DFT results

Crystal  Symmetry  Case  Theory  Density of states within about 0.4 eV of the Fermi level [states/eV per atom]
AlBNSb  P3m1  at 2 gigapascals  rev-vdW-DF2  0.157